DFT results

rhombohedral CoSi (#166)
functional: DFT (r2SCAN)
volume: 11 A^3/atom

hexagonal AlCo3 (#187), (11-20) surface plane, 3.8 Å thick layer
functional: PBEsol+DMFT
largest persistent d-electron local moment in the paramagnet: 1.456 μB
largest instantaneous d-shell magnetic moment: 1.819 μB
mass enhancement factor: 3.343

ordered Sn0.5Ge0.5Bi2Te4, Zr(Bi) center (site 2 of 2) in a sheet, 1 out of 8
functional: DFT (PBEsol)
substitution energy: -1.0 eV

Heusler TiCo2Al (Fm-3m), (110) surface, 8.1 Å film
functional: DFT (r2SCAN)
DOS within ~0.2 eV of E_F: 0.436 states/eV per atom
spin polarization ratio near the Fermi energy: 9.11 %
maximum atom-resolved spin moment: 1.214 μB

Al2GaN3, (010) film, ~14 Å slab cut parallel to {110} of the cubic parent structure, with Sc occupying the outermost Al sites
functional: DFT (PBEsol)
mean nearest-neighbour distance: 1.892 Å
distance between the outermost atomic planes: 12.96 Å
distance from a substituted site to the nearest host atom in the film: 1.981 Å

monoclinic MoCsO3 (#11)
functional: DFT (PBEsol)
magnetic moment: 0.2 Bohr magnetons per atom

HfZrZn2Ga4 (I4/mmm)
functional: DFT (r2SCAN)
Debye temperature derived from elastic moduli: 378.4 K

tetragonal YbSi3 (#139), v(Yb)[0] center (12-fold site), simulation box of 64 atoms
functional: DFT (PBEsol)
remark: doubtful
DOS within ~0.4 eV of E_F: 0.778 states/eV per atom

tetragonal Zn4Ir2Ca (#139), (101) surface plane, 12.3 Å thick layer
functional: DFT-LDA
remark: doubtful: it includes the strain energy of another functional's geometry
γ_surf: 2.2 J m-2

Y2PTe (P63/mmc), (11-20) surface, 8.1 Å film
functional: hybrid DFT (HSE06)
calculated electronic band gap: 0.0 eV

ordered K0.5Na0.5GeAs, (11-20) film, thickness ≈ 8 Å, Li substituted for the outermost Na
functional: DFT-LDA
remark: doubtful: the cells may differ in a second way, such as a distortion that only some of them made, so their differences needn't come from the stated change
electron affinity: 2.3 eV

trigonal VMo3Se3Te5 (#156)
functional: rVV10
DOS within ~0.4 eV of E_F: 0.193 states/eV per atom
spin polarization ratio near the Fermi energy: -19.89 %
maximum atom-resolved spin moment: 0.882 μB